Calculated properties

Task: estimate the hybrid DFT (HSE06) result for a Sn-on-Si substitution (SnSi) in Ti₈Si₂C₃N₃ (space group P3̄m1, no. 164) (25% Sn).
Answer: DOS near E_F (about ±0.4 eV) 0.248 states/eV per atom

Q: What does DFT (PBEsol) give for a (001) surface slab of MoCoNi₂ (about 8 Å thick ({0001} on the underlying hexagonal axes), with Ir for the outermost Co)?
A: The DOS near E_F (about ±0.2 eV) is 0.868 states/eV per atom.

Task: estimate the r2SCAN+rVV10 result for Zr₃Pt₂NiGe₃ (space group Imm2, no. 44).
Answer: ΔE_f -1.01 eV/atom

Task: estimate the DFT (PBEsol) result for the (112̄0) surface plane of V₂O₃ (space group R3̄, no. 148) (7.2 Å film).
Answer: specific surface energy 1.16 J m⁻²

Task: estimate the DFT (r2SCAN) result for a P-on-Te substitution (PTe) (site 2 of 3) in monoclinic TaTe₂ (space group C2/m, no. 12) (1 in 18) (remark: doubtful: the cells may differ in a second way, such as a distortion that only some of them made, so their differences needn't come from the stated change).
Answer: DOS near E_F (about ±0.4 eV) 0.367 states/eV per atom

Q: What does HISS give for the (010) surface plane of RuRhTe₄ (space group P2₁/c, no. 14) (12.8 Å film) (remark: doubtful: it includes the strain energy of another functional's geometry)?
A: The specific surface energy is 0.59 J m⁻².

Task: estimate the DFT (PBEsol) result for the (10-10) surface of MgNi (space group P63/mmc) (12.9 Å film).
Answer: calculated band gap 0.00 eV

Task: estimate the DFT (r2SCAN) result for Sb substituting for Te (next to 1 Cd and 5 Pb) in Pb5CdSe3Te3 (space group P1) (1 in 6).
Answer: calculated width of the largest electronic gap close to E_F 0.744 eV and calculated energy gap between occupied and unoccupied states 0.000 eV